Computed values

SiCl(CH₃)₃ + PH₃ → CH₃Si(CH₃)₂PH₂ + HCl TS (protolysis, gas phase), step 1 of 2 on the singlet surface by ωB97X-D3(BJ) -> d(Si–Cl) for the bond broken by the reaction 2.34 Å, Mayer bond order of the reaction's scissile Si–Cl bond 0.72, d(H–P) for the bond broken by the reaction 1.40 Å, Mayer bond order of the reaction's scissile H–P bond 0.96, Si–P distance (bond formed in the reaction) 2.54 Å, MBO(Si–P) for the bond formed during the reaction 0.53